DFT results

AlN, B_Al–Hf_Al center, charge 0, spin 1/2, about C1 symmetry, nucleus: Al with 4 N at 1.85 to 1.90 Å, 3.26 Å from the atom with the most spin
functional: HSE06
quadrupole coupling eQVzz/h of ²⁷Al: 2.48 MHz
field-gradient asymmetry η: 0.31
net spin on the atom (in its Voronoi cell): 0.013 electrons
net s spin on the atom (in its PAW sphere): 0.005 electrons
net p spin on the atom (in its PAW sphere): 0.005 electrons
net d spin on the atom (in its PAW sphere): 0.001 electrons